{"formula": "Si(100)-(2×1) with 0.5 ML OH and 0.5 ML H (one of each on every dimer, OH all on one side of the row)", "case": "band of the bend of SiH bonded to three Si (2 modes per cell) at the reacting site after the step O-H* + HfCl4 → O-HfCl3* + HCl, 1.2 nm² surface cell", "xc": "r2SCAN+rVV10", "remark": "the product may have lower forms", "harmonic wavenumber (intensity-weighted mean) [cm-1]": 612, "harmonic wavenumber with D in place of H [cm-1]": 453}